crystal, space group, theory, result
BaSrNiGa, R3m, r²SCAN+rVV10, elastic tensor component C11 33.0 GPa; elastic tensor component C12 29.4 GPa; elastic tensor component C13 7.6 GPa; elastic tensor component C33 27.2 GPa; elastic tensor component C44 2.9 GPa; elastic tensor component C14 1.5 GPa
La4SbP2Se, P2/m, r²SCAN+rVV10, elastic tensor component C44 57.7 GPa; elastic tensor component C55 57.8 GPa; elastic tensor component C66 43.6 GPa; elastic tensor component C15 -21.5 GPa; elastic tensor component C25 20.6 GPa; elastic tensor component C35 0.1 GPa
Pd7GaGe2, I4/mmm, r²SCAN, elastic tensor component C11 217 GPa; elastic tensor component C12 145 GPa; elastic tensor component C13 131 GPa; elastic tensor component C33 221 GPa; elastic tensor component C44 53.1 GPa; elastic tensor component C66 75.3 GPa
SrVP, P4/nmm, r²SCAN+rVV10, elastic tensor component C11 88.3 GPa; elastic tensor component C12 35.0 GPa; elastic tensor component C13 17.2 GPa; elastic tensor component C33 57.5 GPa; elastic tensor component C44 11.7 GPa; elastic tensor component C66 54.1 GPa